Simulation summary

Formula, Symmetry, System, Method, Remark, Result
BuOH adsorbed on amorphous SiO2 with 4.1 OH per nm², -, "coverage 0.69 per nm², intact", HSE06-D3//r²SCAN+rVV10, "the same calculation in r2SCAN+rVV10 missed its lab check; one small patch, and a learned potential made the glass; the surface is metastable, as it has a lower form", adsorption energy (negative if bound) -1.23 eV
gas-phase ion-pair formation e⁻ + Ta(NtBu)(NH2)2 → Ta(NtBu)(NH2)⁺ + NH2⁻ + e⁻, -, -, B2GP-PLYP-D3(BJ)//ωB97X-D3(BJ), not checked against measurements, thermodynamic threshold energy at 0 K 10.04 eV
Ni2Lu3Ge3, Cmcm, "r2SCAN structure, axes a < b < c", PBEsol + Boltzmann transport with a constant mean free path, not checked against measurements, "Δρ⊥/ρ0 (orbital, averaged over three axes, Bλ = 100 T·nm) 1.2 %; Δρ⊥/ρ0 (orbital, averaged over three axes, Bλ = 1000 T·nm) 33 %; orbital LMR at B × MFP = 100 T nm (mean of three axes) 0.38 %; orbital LMR at B × MFP = 1000 T nm (mean of three axes) 7.5 %"
"interstitial hydrogen near the SiO2-on-Si0.75Ge0.25(001) interface, Si0.75Ge0.25 strained to Si", -, "0.9 Å into the Si0.75Ge0.25 from interface 2, bonded to 2 Si at charge +1, bonded to 1 Si at charge -1, Fermi level at the VBM of Si0.75Ge0.25, against H2 molecules", HSE, one site in one model; not checked against measurements, E^f (q = +1) 0.75 eV; E^f (q = 0) 1.51 eV; E^f (q = -1) 1.93 eV
HBr adsorbed on bare Ti-terminated TiN(111), -, "coverage 1.08 per nm², intact", r²SCAN+rVV10, "the slab's magnetism is unchecked; the slab's magnetism is probably much exaggerated; at best metastable, as a reacted form is lower in r2SCAN+rVV10", surface distortion energy 0.02 eV; ΔE_def of the adsorbate 0.03 eV; E_int between the deformed adsorbate and surface -0.55 eV; nonlocal dispersion contribution to the adsorption energy -0.18 eV; change in vibrational zero-point energy (ZPE) due to adsorption 0.01 eV; highest harmonic ν̃ of the adsorbate 2109 cm-1
hydrolytic cleavage of the silicon–oxygen bond of the SiO2 model compound Si(OH)F2-OSi(OH)3 by H2O in an aqueous medium, -, "3 further explicit waters, in pure water, associative path", ωB97M-V/SMD//B3LYP-D4, this method missed its lab check, "ΔG‡(25 °C, largest rise from reactants or any earlier minimum) 37.4 kJ mol⁻¹; per-bond log10 TST rate (rate in s⁻¹) in water alone at T = 25 °C 6.2"
the gas-phase dissociative ionization e⁻ + W(CO)5(CNMe) → W(CO)5⁺ + CNMe + 2 e⁻, -, CNMe: methyl isocyanide, PBE0-D3(BJ)//ωB97X-D3(BJ), not checked against measurements, thermodynamic threshold energy at 0 K 10.62 eV
gaseous TiCl4(AsH3), -, name: (arsine)tetrachlorotitanium, ωB97M-V//ωB97X-D3(BJ), -, Ti 3d character of the added electron's orbital in the geometry-optimised anion 75 %; Cl 3p character of the added electron's orbital in the geometry-optimised anion 17 %; contribution from outside the free atoms' occupied shells to the extra electron's orbital in the optimised anion 8 %; RMS radius of the excess-electron orbital in the relaxed anion 1.3 angstrom
clean Mo(110), -, "gain peak (mostly the symmetric N-H stretch of NH2 bonded to two Mo) in the infrared difference spectrum (after less before, reacting groups only, field normal to the surface, 20 cm-1 line width) of the step NH3 → NH2* + H* (NH3 dissociates at a bond to H), 1.1 nm² cell", r²SCAN+rVV10, such values missed their lab check in r2SCAN+rVV10; the product may have lower forms, harmonic frequency ω 3415 cm-1
gaseous CoCl2(PMe3), -, -, PBE0-D3(BJ), a ground state's spin is unsure, dipole moment 7.08 D; HOMO level -6.89 eV; theoretical HOMO-LUMO separation 4.45 eV; ZPVE 306.2 kJ mol⁻¹; S°_298 475 J/(mol K); harmonic ν̃ of the most intense IR band 436 cm-1
Mg at the Cu(111)/Ti(0001) coincidence interface, -, "substituting on the most open Cu site, one solute atom per 0.66 nm², matched at 4:3 surface cells, rotated by 30°, Ti strained by -0.6% and -0.6%", r²SCAN, "not checked against measurements; an idealized interface, with no sites tried inside the Ti", energy change on moving the solute from a substitutional site in bulk Cu to the segregation site 0.20 eV
gas-phase reaction ReCp(vtms)(CO)2 → ReCp(vtms)(CO) + CO, -, vtms: vinyltrimethylsilane, PBE0-D3(BJ), -, Re-C bond length to the leaving ligand in the reactant 1.898 angstrom; total Wiberg-Mayer bond order to the leaving ligand 1.15; relaxed force constant of the breaking bond 402 N/m; Bader charge of the leaving ligand in the reactant -0.32 e; vertical electronic dissociation energy (unrelaxed fragments) 336 kJ mol⁻¹
"(NH2 + H)/AlN(10-10) at full coverage (one NH2 atop each surface Al, one H atop each surface N)", -, "band of the symmetric N-H stretch of NH2 bonded to Al and Hf (one mode per cell) at the reacting site after the step N-H* + HfCl4 → N-HfCl3* + HCl, 0.9 nm² cell", r²SCAN+rVV10, not checked against measurements; noisy force constants; the product may have lower forms, IR intensity per cell from the dynamic dipole normal to the surface 2.5 km/mol
Ru(CH2CHCHCH2)* → Ru(CH2CHCHCH)* + H* on Ru(0001) precovered with 11.8 O/nm², -, 1.02 nm² cell, harmonic transition-state theory on RPBE//rev-vdW-DF2, "the barrier may be too high, as the path starts above the reactants' lowest state", "lg(k_fwd/s⁻¹) at 200 °C -1.5; lg(k_fwd/s⁻¹) at 300 °C 0.9; lg(k_fwd/s⁻¹) at 400 °C 2.7; log10(k_rev/s⁻¹) at 300 °C, per site at unit coverages 7.2"
"bare Pd(111) following hydrogen adsorption, 5.1 × 10¹⁴ cm⁻² H added", -, 0.79 nm² cell, RPBE//r²SCAN+rVV10, its electronic state is in doubt; r2SCAN+rVV10 missed its lab check on level shifts; r2SCAN+rVV10's magnetism here may be an artefact, WF 5.14 eV; change in surface work function compared with the surface before modification 0.11 eV
gaseous RhBr2, -, name: rhodium dibromide, ωB97X-D3(BJ), -, Rh–Br distance (center to ligand) 2.340 angstrom; Br–Rh–Br angle 180 degrees
Ge(111):H, -, "reaction SiCl4(g) + H* → SiCl3* + HCl(g) (exchange with a surface group; the two bonds swap partners) at a surface Ge atom, 1.25 nm² cell", r²SCAN+rVV10, -, "ZPE shift of the forward reaction barrier, from the adsorbed state -0.08 eV; zero-point vibrational energy (ZPVE) correction to the TS energy, relative to the separated reactants -0.07 eV; zero-point energy correction to the adsorption energy before reaction 0.01 eV; zero-point vibrational energy (ZPVE) correction to the reaction energy between separated reactants and separated products -0.04 eV"
second transition state in the aqueous cleavage of the Ga-O bond of Ga(OH)2(H2O)-OSi(OH)3 (a cluster model of a silicate of Ga) by F⁻, -, "3 further explicit waters, etchant at 1 mol/L, a path on which the metal first binds the new group; at this point: 2 H transfers", B3LYP-D4/C-PCM, -, distance between the central Ga and the leaving O 2.030 angstrom; imaginary-mode frequency νi (magnitude) 123 cm-1
the gas-phase reaction InH2(iPr) → InH + C3H8, -, -, r²SCAN-D4//PBE0-D3(BJ), not checked against measurements, "heat of reaction at 298 K (ΔH, negative if exothermic) -29.7 kJ mol⁻¹"
isolated neutral Tc–Ba diatomic system, -, "lowest electronic state found, relative to the separate atoms", scalar-relativistic MP2, not checked against measurements, interaction energy at a separation of 0.35 Å 8938.8 eV; interaction energy at a separation of 0.4 Å 6171.4 eV; interaction energy at a separation of 0.45 Å 4454.4 eV; interaction energy at a separation of 0.5 Å 3303.1 eV; interaction energy at a separation of 0.7 Å 1085.5 eV; interaction energy at a separation of 0.8 Å 658.7 eV
"SiCl3N(CH3)2_ad → SiCl2N(CH3)2_ad + Cl_ad on TiSi2(021) (C49 phase, Si termination, axes b > c > a)", -, -, rev-vdW-DF2, this method missed its lab check, "activation energy from the adsorbed reactant 0.67 eV; Ea,app (from the gas-phase reactant) -0.01 eV"
(10-14) surface of CoCl2, -, "ligand transfer Cl* + Zn(C2H5)2 → C2H5* + ZnCl(C2H5), which hands C2H5 to a top Co atom (originally bonded to 5 Cl), 1.49 nm² cell", RPBE//r²SCAN+rVV10, r2SCAN+rVV10 missed its lab check on barriers; a lower path may exist; a spin crossing wasn't calculated; its electronic state is in doubt, transition-state energy relative to the adsorbed products 0.72 eV; overall activation barrier including product desorption (maximum energy increase from any state to a subsequent one) 0.98 eV
(0001)-oriented beta-Si3N4 with surface concentrations of 6.0 NH2/nm2 and 6.0 NH/nm2, -, "reaction N-SiH2(NEt2)* + NH2 → N-SiH(NEt2)* + NH3 (hydrogen abstraction by a radical; following N-H* + SiH2(NEt2)2 → N-SiH2(NEt2)* + HNEt2; the grafted Si is bonded to one NH of the surface), 1.50 nm² cell", r²SCAN+rVV10, -, "top of the slab's occupied states referenced to vacuum after the step once any gaseous product has left -3.77 eV; vacuum-referenced LUMO level of the slab after the step and desorption of any gaseous product -1.71 eV; Δμz per cell (z outward, surface after the step minus surface before, any gaseous product removed) 0.00 e Å"
amorphous In-Ga oxide (In:Ga = 1:1), -, "13 non-hydroxyl O atoms (those within 4 Å of the defect) at interstitial H (charge +1; as a hydroxyl; nearest metals In at 2.6 Å, In at 2.7 Å, In at 2.7 Å, In at 3.0 Å and Ga at 3.0 Å)", r²SCAN, "not checked against measurements; a learned potential made the glass; includes a lasting rearrangement of the glass; without the cell's charged background, about 0.2 eV higher per unit of positive charge", average initial-state O 1s core-level binding energy shift relative to the same atoms in the defect-free structure -0.04 eV
reactant complex of the gas-phase protolysis Rh(C2H4)2Cp + HCOOH → Rh(C2H4)2(HCOO) + CpH, -, singlet, ωB97X-D3(BJ), -, r(Rh–C) of the scissile bond 2.19 angstrom; Mayer bond order of the Rh–C bond broken in the reaction 1.95; r(H–O) of the scissile bond 0.99 angstrom; Mayer bond order of the H–O bond broken in the reaction 0.88; Rh–O separation for the bond created by the reaction 3.47 angstrom; Mayer bond order of the Rh–O bond formed in the reaction 0.00
a-InGaZnO4 obtained at a quenching rate of 270 K ps⁻¹, -, "Zn atom (bonded to 4 O; 3.68 Å from the defect) at an O vacancy holding one H (charge -1; as H on metal; the missing O was bonded to 2 In and 2 Ga; nearest metals Ga at 2.1 Å, In at 2.4 Å, Ga at 2.4 Å, In at 2.8 Å and In at 3.2 Å)", r²SCAN, "not checked against measurements; a learned potential made the glass; it may ionize in a larger cell; metals trap two of the electrons, and in HSE06 such forms are almost never as stable as charge +1; includes a lasting rearrangement of the glass; without the cell's charged background, about 0.2 eV higher per unit of positive charge; with the core hole its sign may differ", "initial-state ΔBE(Zn 1s) vs. the Zn mean in the defect-free film -0.01 eV; initial-state contribution to the Zn 1s binding energy shift, referenced to the same atom with no defect present -0.15 eV"
decomposition of adsorbed AlH to Al and H adatoms over aluminum-terminated RuAl(100), -, -, r²SCAN+rVV10//rev-vdW-DF2, this method puts whole depositions too far uphill, ΔEr (each adsorbed species calculated separately) 0.51 eV
removal of one neutral NH2 fragment from the free Zn(NH2)2⁻ ion to leave Zn(NH2)⁻, -, -, ωB97M-V//ωB97X-D3(BJ), not checked against measurements; the ion is at best metastable, energy of dissociation at 0 K 2.14 eV
GaN, -, "W_{i} center, charge +3, spin 1/2, about Cs symmetry, nucleus: N with 3 Ga at 1.96 to 1.98 Å and 1 W at 1.98 Å, 1.98 Å from the atom with the most spin, mean of 2 alike", DD-PBE0 on HSE06 geometries, -, isotropic part of the nitrogen-14 hyperfine tensor -2.61 MHz; axial part b of the ¹⁴N hyperfine interaction (A∥ = a_iso + 2b) 3.13 MHz; ¹⁴N NQCC 0.97 MHz; local spin population from Voronoi analysis 0.054 electrons
the reaction chain-C6* → CCCC* + C2* on Ni-terminated δ-Ni2Si(100) (axes b < a < c), -, chain-C6: a chain of bare carbon atoms, harmonic transition-state theory on r²SCAN+rVV10//rev-vdW-DF2, the same calculation in rev-vdW-DF2 missed its lab check on barriers, "lg(k_fwd/s⁻¹) at 200 °C -1.3; lg(k_fwd/s⁻¹) at 300 °C 1.1; lg(k_fwd/s⁻¹) at 400 °C 2.7; log10(k_rev/s⁻¹) at 300 °C, per site at unit coverages 3.1"
gaseous Zr(NMe2)3, -, name: tris(dimethylamido)zirconium, binary-encounter-Bethe (BEB) theory on Hartree-Fock orbitals with an ωB97M-V threshold, not checked against measurements; Hartree-Fock's electronic state may differ from DFT's, total electron ionization (EI) cross-section maximum 28.4 Å²; energy of the electron-impact ionisation cross-section maximum 74 eV
IrTiGe, Pnma, "r2SCAN structure, axes b < a < c", r²SCAN+SOC + Boltzmann transport with a constant relaxation time, the same calculation in r2SCAN missed its lab check on Hall coefficients for a constant mean free path, "ordinary low-field Hall coefficient RH for B ∥ a at 295 K (negative for electrons) -1.09 ×10⁻¹⁰ m³/C; ordinary low-field Hall coefficient RH for B ∥ b at 295 K (negative for electrons) 0.393 ×10⁻¹⁰ m³/C; weak-field ordinary Hall constant at 295 K for a c-axis field (positive if hole-like) -1.27 ×10⁻¹⁰ m³/C; ordinary RH at 295 K (low-field limit, directional average, negative if electron-like) -0.657 ×10⁻¹⁰ m³/C"